DFT results

ωB97M-V/SMD//B3LYP-D4 run on 3rd TS of Ge-Si scission in SiGe wet etching (etchant HF, water solvent, cluster model Ge(OH)3-SiH3), 3 further explicit waters, etchant at 1 mol/L, associative path; at this point: 2 H transfers finished: intrinsic atomic orbital charge on the central Ge = 1.86 e, intrinsic atomic orbital charge on the leaving Si = -0.09 e
ωB97M-V/SMD//B3LYP-D4 run on third transition state in the aqueous cleavage of the Ge-Ge bond of Ge(GeH3)2F-GeH3 (a cluster model of germanium) by HF2⁻, 3 further explicit waters, etchant at 1 mol/L, associative path; at this point: H transfer finished: intrinsic atomic orbital charge on the central Ge = 1.01 e, intrinsic atomic orbital charge on the leaving Ge = -0.23 e